Relaxed structures from a DFT study of an As vacancy near the interface of pseudomorphic In0.5Ga0.5As on InP(001)

They can include metastable forms and reference structures, such as a clean host or a free molecule. Learned potentials proposed many of the starting structures, and made any amorphous part.

A periodic cell (As55Ga24In72P40, charge -1), relaxed in r2SCAN:
191
Lattice="11.8138 0 0 0 11.8138 0 0 0 35.5036" pbc="T T T"
As 4.409 1.526 0.787
As 10.313 1.524 0.775
As 1.564 4.292 0.776
As 7.47 4.295 0.784
As 4.405 7.433 0.772
As 10.317 7.417 0.792
As 1.565 10.207 0.781
As 7.481 10.195 0.77
In 0.027 5.833 2.246
In 5.929 5.859 2.226
In 0.043 11.783 2.235
In 5.962 11.767 2.219
Ga 2.979 2.907 2.265
Ga 8.89 2.896 2.259
Ga 2.986 8.81 2.253
Ga 8.893 8.806 2.258
As 1.642 1.42 3.726
As 7.548 1.413 3.719
As 10.271 4.326 3.726
As 4.333 4.396 3.705
As 1.634 7.312 3.693
As 7.547 7.302 3.705
As 4.355 10.307 3.68
As 10.242 10.311 3.69
In 5.914 8.79 5.148
In 0.063 8.852 5.139
In 5.931 2.903 5.176
Ga 2.975 5.85 5.189
Ga 8.89 5.785 5.152
Ga 3.013 11.764 5.184
Ga 8.943 11.791 5.195
In 0.023 2.824 5.274
As 4.343 7.321 6.636
As 10.312 7.263 6.558
As 1.666 10.293 6.605
As 7.503 10.334 6.62
As 4.36 1.429 6.659
As 7.554 4.336 6.657
As 1.602 4.403 6.656
As 10.316 1.28 6.782
Ga 8.618 8.507 7.743
Ga 8.911 2.836 8.142
Ga 2.954 2.908 8.11
In 5.915 5.818 8.092
Ga 2.918 8.763 8.104
In 0.102 5.922 8.215
In 5.944 11.801 8.203
In 11.78 11.372 8.327
As 1.53 1.432 9.5
As 4.253 10.335 9.545
As 4.318 4.389 9.577
As 10.225 4.418 9.551
As 7.475 7.392 9.561
As 7.654 1.333 9.669
As 1.445 7.59 9.691
In 11.14 9.805 10.706
Ga 2.886 5.984 10.93
Ga 2.895 0.045 11.016
In 0.001 2.932 11.026
In 5.98 2.906 11.013
Ga 8.917 5.954 11.014
In 5.868 8.931 11.029
Ga 9.084 11.604 11.233
As 10.266 7.627 12.26
As 1.567 4.499 12.438
As 4.274 7.402 12.444
As 1.43 10.39 12.363
As 4.29 1.514 12.468
As 7.483 4.514 12.456
As 10.203 1.564 12.58
As 7.397 10.381 12.571
In 11.769 6.066 13.809
Ga 2.842 8.908 13.813
Ga 2.93 3.026 13.889
Ga 8.843 3.073 13.943
In 5.873 5.964 13.946
Ga 8.824 8.86 13.873
In 0.018 0.075 13.99
In 5.824 0.062 14.012
As 1.601 1.588 15.422
As 7.484 1.572 15.397
As 4.287 4.452 15.397
As 10.211 4.555 15.362
As 1.555 7.464 15.366
As 7.482 7.452 15.402
As 4.196 10.341 15.375
As 10.179 10.35 15.369
Ga 2.913 0.049 16.839
Ga 8.841 0.044 16.802
Ga 2.92 5.963 16.8
Ga 8.839 5.975 16.838
In 5.884 3.001 16.901
In 11.781 3.054 16.857
In 5.854 8.92 16.852
In 11.775 8.917 16.872
As 4.345 1.416 18.326
As 10.256 1.441 18.287
As 1.523 4.587 18.316
As 7.435 4.575 18.322
As 4.34 7.331 18.303
As 10.254 7.342 18.33
As 1.506 10.476 18.324
As 7.415 10.481 18.295
In 5.891 0.036 19.921
In 11.781 0.054 19.909
In 2.929 2.996 19.866
In 8.844 2.989 19.867
In 5.883 5.952 19.912
In 11.794 5.953 19.924
In 2.931 8.9 19.867
In 8.828 8.912 19.865
P 1.454 1.532 21.378
P 7.368 1.529 21.382
P 4.423 4.441 21.377
P 10.332 4.437 21.38
P 1.46 7.441 21.386
P 7.361 7.44 21.378
P 4.424 10.343 21.38
P 10.323 10.356 21.376
In 2.939 0.027 22.833
In 8.846 0.029 22.844
In 2.942 5.934 22.839
In 8.846 5.935 22.833
In 5.894 2.982 22.874
In 11.801 2.981 22.88
In 5.892 8.887 22.88
In 11.796 8.895 22.872
P 4.42 1.486 24.337
P 10.328 1.487 24.343
P 1.479 4.455 24.341
P 7.385 4.456 24.338
P 4.42 7.392 24.342
P 10.326 7.395 24.336
P 1.477 10.364 24.338
P 7.384 10.361 24.343
In 5.901 0.014 25.817
In 11.81 0.014 25.819
In 2.949 2.966 25.817
In 8.855 2.968 25.818
In 5.903 5.919 25.818
In 11.808 5.922 25.815
In 2.947 8.874 25.816
In 8.855 8.872 25.817
P 1.481 1.48 27.299
P 7.386 1.479 27.298
P 4.436 4.433 27.298
P 10.343 4.434 27.297
P 1.479 7.386 27.297
P 7.387 7.386 27.299
P 4.435 10.34 27.297
P 10.343 10.339 27.297
In 0.004 2.952 28.778
In 5.911 2.951 28.778
In 2.957 5.905 28.778
In 8.864 5.904 28.779
In 0.004 8.858 28.777
In 5.91 8.859 28.778
In 2.958 11.812 28.779
In 8.865 11.812 28.778
P 4.438 1.472 30.256
P 10.346 1.471 30.257
P 1.495 4.411 30.256
P 7.403 4.409 30.256
P 4.437 7.379 30.256
P 10.345 7.379 30.255
P 1.497 10.316 30.254
P 7.403 10.317 30.256
In 0.012 5.891 31.719
In 5.919 5.889 31.718
In 0.016 11.795 31.719
In 5.921 11.798 31.718
In 2.966 2.936 31.759
In 8.872 2.936 31.759
In 2.965 8.843 31.76
In 8.874 8.842 31.758
P 1.493 1.427 33.216
P 7.4 1.427 33.218
P 4.459 4.426 33.216
P 10.363 4.428 33.215
P 1.491 7.335 33.217
P 7.4 7.333 33.215
P 4.457 10.335 33.215
P 10.371 10.326 33.215
In 0.02 2.924 34.675
In 5.926 2.922 34.681
In 2.971 5.873 34.727
In 8.88 5.874 34.731
In 0.021 8.823 34.689
In 5.928 8.831 34.673
In 2.978 11.785 34.732
In 8.889 11.778 34.723

A periodic cell (As55Ga24In72P40, net moment 1 μB), relaxed in r2SCAN:
191
Lattice="11.8138 0 0 0 11.8138 0 0 0 35.5036" pbc="T T T"
As 4.386 1.53 0.795
As 10.288 1.53 0.773
As 1.54 4.297 0.782
As 7.452 4.295 0.787
As 4.38 7.443 0.774
As 10.297 7.417 0.798
As 1.543 10.21 0.78
As 7.45 10.205 0.78
In 5.904 5.863 2.21
Ga 8.87 8.814 2.248
In 0.012 11.783 2.218
In 5.926 11.771 2.233
Ga 2.952 2.911 2.263
Ga 8.867 2.895 2.258
In 0.001 5.83 2.252
Ga 2.959 8.817 2.252
As 1.604 1.418 3.72
As 7.53 1.41 3.729
As 10.245 4.318 3.742
As 4.309 4.404 3.7
As 1.606 7.322 3.698
As 7.52 7.312 3.691
As 4.302 10.32 3.704
As 10.219 10.316 3.69
Ga 8.856 5.8 5.133
In 5.895 8.802 5.127
In 0.04 8.865 5.137
In 5.905 2.907 5.157
Ga 2.95 5.857 5.174
Ga 2.947 11.775 5.203
Ga 8.921 11.781 5.201
In 11.804 2.8 5.278
As 10.273 7.285 6.547
As 4.32 1.444 6.643
As 1.58 4.392 6.636
As 7.518 4.36 6.634
As 4.325 7.332 6.618
As 7.475 10.333 6.625
As 1.575 10.325 6.664
As 10.28 1.263 6.824
Ga 8.578 8.505 7.752
Ga 2.924 2.909 8.098
Ga 8.876 2.879 8.107
In 5.887 5.827 8.085
In 0.032 5.88 8.146
Ga 2.943 8.815 8.055
In 5.895 11.808 8.165
In 11.724 11.419 8.469
As 1.539 1.441 9.542
As 7.528 1.453 9.598
As 4.264 4.42 9.565
As 10.211 4.409 9.554
As 7.458 7.373 9.562
As 1.524 7.48 9.573
As 4.257 10.333 9.553
In 11.648 9.34 10.631
Ga 2.933 0.055 11.033
In 0.01 2.958 11.037
In 5.924 2.986 11.029
Ga 2.913 5.971 11.001
Ga 8.916 5.953 11.003
In 5.886 8.93 11.027
Ga 8.979 11.787 11.048
As 10.279 7.605 12.273
As 1.523 10.391 12.424
As 4.319 1.517 12.483
As 10.217 1.536 12.532
As 1.575 4.498 12.466
As 7.506 4.515 12.463
As 4.307 7.408 12.463
As 7.481 10.401 12.484
In 11.793 6.069 13.848
Ga 2.946 3.012 13.912
Ga 8.863 3.048 13.934
Ga 2.91 8.908 13.868
Ga 8.863 8.904 13.864
In 0.008 0.055 13.979
In 5.895 0.055 13.984
In 5.903 5.959 13.967
As 1.603 1.567 15.408
As 7.512 1.568 15.399
As 4.306 4.447 15.401
As 10.229 4.538 15.355
As 1.587 7.47 15.383
As 7.519 7.471 15.381
As 10.204 10.347 15.386
As 4.268 10.352 15.38
Ga 2.943 0.047 16.833
Ga 8.862 0.047 16.82
Ga 2.944 5.957 16.816
Ga 8.86 5.975 16.828
In 5.904 2.997 16.908
In 11.803 3.045 16.863
In 5.897 8.917 16.871
In 11.802 8.912 16.895
As 4.363 1.414 18.323
As 10.277 1.441 18.293
As 1.541 4.58 18.317
As 7.455 4.579 18.313
As 4.366 7.331 18.302
As 10.271 7.334 18.328
As 1.536 10.479 18.322
As 7.443 10.483 18.308
In 5.904 0.034 19.928
In 11.804 0.051 19.915
In 2.946 2.991 19.875
In 8.858 2.991 19.872
In 5.902 5.946 19.918
In 11.809 5.946 19.93
In 2.951 8.896 19.872
In 8.85 8.906 19.877
P 1.469 1.532 21.381
P 7.38 1.531 21.38
P 4.437 4.44 21.377
P 10.344 4.436 21.382
P 1.473 7.439 21.382
P 7.375 7.438 21.38
P 4.437 10.342 21.382
P 10.342 10.355 21.376
In 2.95 0.024 22.84
In 8.857 0.027 22.844
In 2.951 5.931 22.842
In 8.856 5.932 22.84
In 5.904 2.979 22.88
In 11.81 2.978 22.885
In 5.903 8.883 22.885
In 11.809 8.89 22.877
P 4.427 1.486 24.339
P 10.334 1.486 24.343
P 1.486 4.455 24.341
P 7.392 4.455 24.34
P 4.426 7.392 24.343
P 10.334 7.395 24.337
P 1.484 10.363 24.34
P 7.392 10.362 24.341
In -0.001 0.011 25.822
In 5.905 0.011 25.821
In 2.953 2.963 25.82
In 8.859 2.965 25.821
In 5.906 5.917 25.821
In 11.812 5.919 25.819
In 2.952 8.871 25.82
In 8.86 8.871 25.819
P 1.48 1.48 27.3
P 7.387 1.48 27.3
P 4.436 4.433 27.299
P 10.344 4.434 27.3
P 1.479 7.387 27.3
P 7.387 7.387 27.299
P 4.436 10.34 27.3
P 10.343 10.34 27.299
In 0 2.949 28.78
In 5.908 2.95 28.779
In 2.954 5.903 28.78
In 8.861 5.903 28.779
In 0.001 8.857 28.779
In 5.908 8.857 28.779
In 2.954 11.81 28.78
In 8.862 11.81 28.78
P 4.43 1.475 30.258
P 10.339 1.471 30.262
P 1.489 4.412 30.259
P 7.395 4.412 30.258
P 4.431 7.38 30.259
P 10.337 7.381 30.257
P 1.488 10.318 30.258
P 7.396 10.318 30.259
In 0.002 5.891 31.716
In 5.909 5.889 31.72
In 0.004 11.793 31.723
In 5.91 11.798 31.715
In 2.956 2.936 31.759
In 8.861 2.936 31.758
In 2.955 8.843 31.758
In 8.863 8.841 31.758
P 1.48 1.429 33.221
P 7.382 1.43 33.22
P 4.444 4.428 33.223
P 10.349 4.431 33.217
P 1.476 7.336 33.218
P 7.386 7.335 33.221
P 4.444 10.339 33.217
P 10.353 10.328 33.224
In 0.003 2.926 34.672
In 5.909 2.921 34.681
In 2.952 5.875 34.726
In 8.864 5.874 34.729
In 0.004 8.82 34.686
In 5.91 8.833 34.67
In 2.962 11.786 34.73
In 8.864 11.78 34.721

A periodic cell (As55Ga24In72P40, net moment 1 μB), relaxed in r2SCAN:
191
Lattice="11.8138 0 0 0 11.8138 0 0 0 35.5036" pbc="T T T"
As 4.387 1.525 0.797
As 10.292 1.519 0.773
As 1.542 4.293 0.784
As 7.457 4.292 0.789
As 4.385 7.441 0.777
As 10.298 7.417 0.805
As 1.545 10.204 0.785
As 7.445 10.204 0.791
In 5.915 5.867 2.215
In 0.003 11.764 2.226
In 5.912 11.763 2.25
Ga 2.955 2.907 2.264
Ga 8.875 2.889 2.256
In 0.002 5.825 2.257
Ga 2.969 8.819 2.26
Ga 8.874 8.818 2.261
As 1.603 1.406 3.714
As 7.533 1.405 3.725
As 10.239 4.318 3.742
As 4.318 4.402 3.697
As 1.613 7.321 3.694
As 7.525 7.314 3.699
As 4.306 10.305 3.736
As 10.215 10.314 3.714
Ga 8.875 5.823 5.149
In 0.02 8.818 5.149
In 5.915 2.904 5.15
Ga 2.962 5.86 5.165
In 5.947 8.818 5.17
Ga 2.933 11.768 5.21
Ga 8.877 11.765 5.225
In 11.809 2.8 5.256
As 4.328 1.437 6.636
As 1.6 4.373 6.617
As 7.517 4.368 6.629
As 4.332 7.341 6.611
As 10.242 7.3 6.574
As 1.542 10.313 6.673
As 7.551 10.273 6.682
As 10.27 1.277 6.811
Ga 2.941 8.812 8.044
Ga 2.942 2.906 8.085
Ga 8.916 2.927 8.09
In 0.033 5.881 8.07
In 5.918 5.867 8.081
Ga 8.992 8.787 8.118
In 5.9 11.738 8.093
In 11.702 11.451 8.456
As 1.558 1.436 9.525
As 7.464 1.501 9.532
As 4.26 4.448 9.532
As 10.214 4.449 9.549
As 7.494 7.381 9.526
As 1.526 7.452 9.541
As 4.257 10.328 9.543
In 11.595 9.266 10.518
Ga 2.919 0.029 11.025
In 0.03 2.987 10.969
In 5.869 3.023 11.027
Ga 2.911 5.97 10.993
Ga 8.865 5.969 11.001
In 5.885 8.87 10.958
Ga 8.608 0.347 11.316
As 10.273 7.593 12.265
As 1.492 10.332 12.365
As 4.303 1.503 12.472
As 10.273 1.574 12.549
As 1.574 4.492 12.462
As 7.497 4.497 12.467
As 4.307 7.408 12.46
As 7.463 10.368 12.466
In 11.797 6.07 13.835
Ga 2.897 8.905 13.845
Ga 2.941 3.002 13.905
Ga 8.903 8.901 13.87
In 5.879 0.061 13.987
Ga 8.847 3.059 13.955
In 5.896 5.953 13.96
In 0.033 11.803 13.961
As 1.592 1.551 15.388
As 7.508 1.559 15.403
As 4.299 4.44 15.396
As 10.237 4.537 15.351
As 1.589 7.465 15.377
As 7.517 7.473 15.363
As 4.266 10.336 15.367
As 10.206 10.348 15.398
Ga 2.945 0.043 16.821
Ga 8.858 0.044 16.83
Ga 2.94 5.95 16.812
Ga 8.857 5.974 16.818
In 5.896 2.997 16.907
In 11.803 3.031 16.858
In 5.897 8.907 16.868
In 11.808 8.899 16.896
As 4.359 1.408 18.317
As 10.276 1.437 18.294
As 1.539 4.57 18.31
As 7.454 4.577 18.305
As 4.364 7.323 18.297
As 10.268 7.327 18.323
As 1.54 10.475 18.313
As 7.44 10.473 18.306
In 5.902 0.028 19.927
In 11.808 0.045 19.912
In 2.944 2.986 19.874
In 8.856 2.99 19.871
In 5.901 5.942 19.916
In 11.808 5.937 19.926
In 2.952 8.891 19.87
In 8.85 8.898 19.877
P 1.469 1.526 21.379
P 7.378 1.527 21.374
P 4.437 4.434 21.372
P 10.343 4.431 21.38
P 1.472 7.432 21.375
P 7.374 7.432 21.377
P 4.436 10.336 21.379
P 10.344 10.349 21.37
In 2.95 0.019 22.842
In 8.857 0.022 22.841
In 2.951 5.926 22.84
In 8.856 5.927 22.842
In 5.903 2.974 22.879
In 11.81 2.973 22.885
In 5.903 8.878 22.885
In 11.81 8.884 22.875
P 4.427 1.482 24.337
P 10.333 1.481 24.34
P 7.391 4.45 24.338
P 1.486 4.451 24.338
P 4.426 7.387 24.34
P 10.334 7.391 24.335
P 1.484 10.357 24.338
P 7.392 10.358 24.338
In 5.906 0.006 25.822
In 11.812 0.006 25.823
In 2.953 2.959 25.821
In 8.858 2.96 25.822
In 5.905 5.912 25.822
In 11.812 5.914 25.82
In 2.951 8.866 25.821
In 8.86 8.867 25.82
P 1.479 1.475 27.298
P 7.387 1.475 27.299
P 4.436 4.429 27.299
P 10.344 4.429 27.298
P 1.48 7.382 27.299
P 7.387 7.382 27.297
P 4.436 10.336 27.298
P 10.343 10.336 27.299
In 0 2.945 28.783
In 5.908 2.946 28.781
In 2.955 5.9 28.782
In 8.861 5.899 28.781
In 0.001 8.853 28.781
In 5.908 8.852 28.781
In 2.953 11.806 28.782
In 8.862 11.806 28.783
P 4.431 1.47 30.257
P 10.338 1.467 30.262
P 1.489 4.407 30.258
P 7.395 4.408 30.259
P 4.432 7.376 30.26
P 10.338 7.375 30.256
P 1.488 10.314 30.259
P 7.396 10.314 30.259
In 0.003 5.886 31.72
In 5.91 5.885 31.724
In 0.002 11.788 31.727
In 5.909 11.794 31.719
In 2.958 2.933 31.762
In 8.862 2.932 31.763
In 2.956 8.84 31.762
In 8.865 8.837 31.761
P 1.481 1.425 33.22
P 7.383 1.425 33.221
P 4.445 4.424 33.225
P 10.351 4.426 33.22
P 1.478 7.331 33.22
P 7.388 7.332 33.222
P 4.444 10.335 33.219
P 10.352 10.321 33.227
In 0.004 2.919 34.675
In 5.912 2.918 34.686
In 2.955 5.873 34.732
In 8.867 5.873 34.734
In 0.006 8.814 34.692
In 5.914 8.831 34.676
In 2.96 11.782 34.734
In 8.86 11.773 34.727

A periodic cell (As55Ga24In72P40, charge +1), relaxed in r2SCAN:
191
Lattice="11.8138 0 0 0 11.8138 0 0 0 35.5036" pbc="T T T"
As 4.377 1.528 0.792
As 10.281 1.527 0.766
As 1.533 4.294 0.781
As 7.446 4.292 0.781
As 4.372 7.442 0.771
As 10.289 7.416 0.794
As 1.536 10.205 0.776
As 7.435 10.204 0.781
Ga 8.86 2.891 2.243
In 11.806 5.829 2.241
In 5.896 5.859 2.195
Ga 2.95 8.814 2.244
Ga 8.861 8.813 2.236
In 0.003 11.778 2.203
In 5.906 11.766 2.229
Ga 2.944 2.907 2.255
As 1.594 1.409 3.715
As 7.522 1.405 3.719
As 10.235 4.314 3.733
As 4.303 4.402 3.693
As 1.598 7.318 3.695
As 7.513 7.307 3.682
As 4.281 10.319 3.714
As 10.209 10.317 3.684
In 5.9 2.902 5.137
Ga 8.848 5.796 5.115
In 5.889 8.797 5.109
In 0.029 8.863 5.12
Ga 2.945 5.853 5.161
Ga 2.92 11.772 5.21
Ga 8.91 11.784 5.186
In 11.8 2.799 5.257
As 10.268 7.278 6.531
As 4.317 1.441 6.634
As 1.577 4.381 6.625
As 7.508 4.357 6.623
As 4.319 7.333 6.606
As 7.478 10.323 6.616
As 1.537 10.32 6.685
As 10.274 1.263 6.816
Ga 8.583 8.497 7.739
Ga 2.933 8.806 8.037
Ga 2.917 2.897 8.081
Ga 8.908 2.91 8.079
In 5.881 5.829 8.066
In 0.03 5.877 8.117
In 5.862 11.76 8.132
In 11.684 11.417 8.482
As 1.537 1.422 9.532
As 7.471 1.495 9.538
As 4.25 4.425 9.545
As 10.209 4.425 9.549
As 4.231 10.326 9.55
As 7.459 7.365 9.55
As 1.542 7.45 9.557
In 11.697 9.269 10.633
Ga 2.927 0.054 11.039
In 0.035 2.984 10.99
In 5.884 3.022 11.039
Ga 2.921 5.962 11.005
Ga 8.906 5.955 11.006
In 5.866 8.909 10.983
Ga 8.621 0.344 11.324
As 10.284 7.594 12.274
As 1.537 10.37 12.422
As 4.316 1.511 12.483
As 1.58 4.492 12.469
As 7.505 4.511 12.466
As 4.319 7.402 12.465
As 7.475 10.371 12.475
As 10.275 1.575 12.56
Ga 2.948 3.006 13.92
In 11.803 6.065 13.854
Ga 2.923 8.898 13.874
Ga 8.907 8.898 13.886
In 0.03 0.006 14
In 5.886 0.063 14.004
Ga 8.852 3.066 13.964
In 5.906 5.954 13.98
As 1.602 1.561 15.405
As 7.513 1.567 15.408
As 4.305 4.442 15.403
As 10.241 4.537 15.36
As 1.594 7.467 15.385
As 7.524 7.475 15.374
As 4.28 10.337 15.383
As 10.207 10.345 15.408
Ga 2.951 0.046 16.836
Ga 8.86 0.049 16.84
Ga 2.946 5.952 16.825
Ga 8.863 5.975 16.832
In 5.9 3 16.922
In 11.808 3.036 16.878
In 0 8.901 16.912
In 5.907 8.908 16.889
As 4.364 1.411 18.325
As 10.279 1.438 18.3
As 1.544 4.577 18.318
As 7.459 4.58 18.312
As 4.368 7.324 18.304
As 10.273 7.328 18.33
As 1.545 10.477 18.319
As 7.446 10.48 18.315
In 5.904 0.031 19.938
In 11.811 0.046 19.922
In 2.947 2.988 19.884
In 8.858 2.991 19.881
In 5.904 5.943 19.926
In 11.811 5.94 19.938
In 2.955 8.892 19.881
In 8.854 8.9 19.887
P 1.47 1.529 21.382
P 7.38 1.529 21.379
P 4.439 4.436 21.377
P 10.345 4.434 21.384
P 1.474 7.436 21.381
P 7.376 7.435 21.38
P 4.438 10.339 21.384
P 10.346 10.352 21.374
In 2.95 0.021 22.847
In 8.858 0.024 22.847
In 2.952 5.928 22.847
In 8.856 5.929 22.847
In 5.904 2.976 22.886
In 11.81 2.974 22.891
In 5.904 8.88 22.891
In 11.811 8.886 22.882
P 4.426 1.484 24.339
P 10.332 1.484 24.343
P 1.485 4.453 24.341
P 7.39 4.453 24.34
P 4.425 7.389 24.342
P 10.334 7.393 24.337
P 1.483 10.36 24.341
P 7.391 10.361 24.34
In 5.904 0.008 25.823
In 11.811 0.008 25.824
In 2.95 2.961 25.822
In 8.857 2.962 25.823
In 5.904 5.914 25.824
In 11.81 5.916 25.822
In 2.95 8.868 25.823
In 8.858 8.868 25.821
P 1.476 1.478 27.299
P 7.383 1.477 27.299
P 4.433 4.431 27.299
P 10.34 4.431 27.299
P 1.476 7.385 27.299
P 7.384 7.385 27.298
P 4.433 10.338 27.299
P 10.339 10.338 27.299
In 5.903 2.948 28.777
In 11.81 2.946 28.779
In 2.95 5.901 28.779
In 8.856 5.901 28.778
In 5.904 8.854 28.778
In 11.81 8.855 28.777
In 2.949 11.808 28.779
In 8.858 11.808 28.779
P 4.425 1.473 30.256
P 10.334 1.469 30.261
P 1.484 4.409 30.257
P 7.39 4.41 30.257
P 4.426 7.378 30.258
P 10.332 7.379 30.255
P 1.482 10.316 30.258
P 7.391 10.316 30.257
In 5.903 5.886 31.716
In 11.81 5.888 31.711
In 5.903 11.795 31.71
In 11.81 11.791 31.719
In 2.951 2.934 31.754
In 8.856 2.933 31.754
In 2.95 8.841 31.754
In 8.858 8.839 31.754
P 1.474 1.427 33.219
P 7.376 1.427 33.217
P 4.438 4.426 33.221
P 10.344 4.429 33.214
P 1.47 7.333 33.216
P 7.379 7.333 33.219
P 4.437 10.337 33.214
P 10.345 10.325 33.224
In 5.902 2.917 34.673
In 11.811 2.924 34.663
In 2.945 5.873 34.72
In 8.858 5.872 34.72
In 5.903 8.831 34.662
In 11.811 8.816 34.677
In 2.955 11.783 34.721
In 8.853 11.776 34.716

A periodic cell (As55Ga24In72P40, charge +3), relaxed in r2SCAN:
191
Lattice="11.8138 0 0 0 11.8138 0 0 0 35.5036" pbc="T T T"
As 4.381 1.523 0.79
As 10.286 1.522 0.765
As 1.539 4.285 0.78
As 7.454 4.283 0.78
As 4.377 7.438 0.769
As 10.294 7.412 0.792
As 1.543 10.198 0.774
As 7.443 10.197 0.78
In 11.811 5.823 2.241
In 5.902 5.853 2.195
Ga 2.956 8.808 2.25
Ga 8.867 8.806 2.243
In 0.008 11.77 2.204
In 5.912 11.76 2.23
Ga 2.949 2.899 2.262
Ga 8.866 2.884 2.251
As 1.599 1.398 3.713
As 7.53 1.394 3.718
As 10.244 4.308 3.731
As 4.31 4.397 3.689
As 1.605 7.309 3.691
As 7.518 7.299 3.679
As 4.286 10.316 3.711
As 10.214 10.312 3.683
In 5.906 2.896 5.134
Ga 8.854 5.79 5.118
In 5.896 8.792 5.108
In 0.036 8.855 5.116
Ga 2.951 5.846 5.164
Ga 2.927 11.765 5.216
Ga 8.917 11.776 5.194
In 11.805 2.792 5.257
As 10.275 7.274 6.527
As 4.323 1.438 6.631
As 7.514 4.349 6.619
As 1.583 4.373 6.622
As 4.325 7.33 6.602
As 7.483 10.314 6.615
As 1.546 10.306 6.681
As 10.282 1.257 6.817
Ga 8.591 8.489 7.74
Ga 2.941 8.795 8.043
Ga 2.924 2.892 8.082
Ga 8.913 2.906 8.08
In 5.885 5.821 8.061
In 0.038 5.872 8.113
In 5.868 11.755 8.128
In 11.699 11.413 8.471
As 1.545 1.414 9.53
As 7.471 1.494 9.536
As 4.253 4.424 9.542
As 10.215 4.425 9.545
As 7.463 7.354 9.547
As 4.237 10.325 9.546
As 1.546 7.442 9.557
In 11.7 9.27 10.615
Ga 2.934 0.047 11.044
In 0.043 2.981 10.983
In 5.887 3.021 11.03
Ga 2.925 5.958 11.002
Ga 8.912 5.951 11.01
In 5.872 8.902 10.977
Ga 8.614 0.349 11.327
As 10.29 7.597 12.266
As 1.537 10.363 12.417
As 4.321 1.513 12.48
As 1.583 4.487 12.467
As 7.507 4.507 12.463
As 4.322 7.403 12.46
As 7.476 10.363 12.473
As 10.28 1.578 12.556
In 11.804 6.065 13.843
Ga 2.952 3.003 13.919
Ga 2.925 8.897 13.873
Ga 8.913 8.895 13.882
In 0.033 0.005 13.991
In 5.891 0.058 13.995
Ga 8.856 3.063 13.963
In 5.909 5.953 13.972
As 1.603 1.556 15.4
As 7.515 1.563 15.403
As 4.307 4.446 15.399
As 10.244 4.542 15.354
As 1.595 7.463 15.38
As 7.528 7.471 15.367
As 4.282 10.34 15.378
As 10.21 10.349 15.402
Ga 2.953 0.043 16.841
Ga 8.863 0.048 16.845
Ga 2.947 5.952 16.828
Ga 8.866 5.975 16.837
In 5.904 2.999 16.913
In 11.809 3.036 16.871
In 0.002 8.901 16.905
In 5.912 8.908 16.881
As 4.37 1.414 18.319
As 10.284 1.442 18.294
As 1.541 4.574 18.314
As 7.457 4.578 18.307
As 4.374 7.329 18.297
As 10.278 7.332 18.325
As 1.542 10.474 18.316
As 7.444 10.477 18.31
In 5.905 0.031 19.948
In 11.811 0.046 19.932
In 2.949 2.987 19.891
In 8.86 2.991 19.89
In -0.001 5.94 19.948
In 5.906 5.944 19.936
In 2.957 8.891 19.89
In 8.855 8.9 19.898
P 1.472 1.528 21.382
P 7.383 1.528 21.378
P 4.441 4.436 21.375
P 10.347 4.434 21.383
P 1.477 7.434 21.381
P 7.378 7.435 21.381
P 4.44 10.339 21.383
P 10.348 10.352 21.375
In 2.951 0.02 22.858
In 8.86 0.023 22.859
In 5.905 2.976 22.895
In 11.812 2.974 22.9
In 2.954 5.926 22.857
In 8.858 5.928 22.858
In -0.001 8.886 22.892
In 5.905 8.88 22.901
P 4.43 1.483 24.339
P 10.336 1.483 24.343
P 1.487 4.451 24.341
P 7.393 4.451 24.341
P 4.429 7.388 24.343
P 10.337 7.392 24.338
P 1.486 10.358 24.342
P 7.394 10.359 24.341
In -0.001 0.006 25.834
In 5.906 0.007 25.833
In 2.953 2.959 25.832
In 8.859 2.96 25.833
In -0.001 5.914 25.831
In 5.906 5.912 25.834
In 2.952 8.866 25.832
In 8.86 8.867 25.831
P 1.481 1.475 27.3
P 7.388 1.475 27.301
P 4.437 4.428 27.299
P 10.344 4.429 27.299
P 1.48 7.382 27.3
P 7.388 7.382 27.299
P 4.437 10.335 27.3
P 10.344 10.335 27.299
In 0 2.944 28.787
In 5.907 2.945 28.786
In 2.954 5.898 28.788
In 8.86 5.897 28.786
In 0 8.852 28.785
In 5.907 8.851 28.787
In 2.953 11.805 28.788
In 8.861 11.804 28.788
P 4.43 1.469 30.256
P 10.338 1.466 30.26
P 1.489 4.405 30.257
P 7.394 4.406 30.258
P 4.431 7.374 30.259
P 10.337 7.374 30.255
P 1.487 10.312 30.258
P 7.396 10.311 30.258
In 0 5.883 31.717
In 5.907 5.882 31.723
In 0.001 11.787 31.725
In 5.908 11.791 31.716
In 2.956 2.93 31.761
In 8.86 2.929 31.76
In 2.953 8.836 31.76
In 8.862 8.834 31.76
P 1.479 1.421 33.218
P 7.381 1.422 33.217
P 4.443 4.421 33.222
P 10.349 4.423 33.214
P 1.476 7.327 33.215
P 7.386 7.328 33.219
P 4.443 10.332 33.213
P 10.351 10.32 33.223
In 0.002 2.918 34.666
In 5.907 2.912 34.677
In 2.949 5.867 34.724
In 8.863 5.866 34.725
In 0.002 8.811 34.68
In 5.908 8.826 34.666
In 2.96 11.777 34.724
In 8.858 11.77 34.719
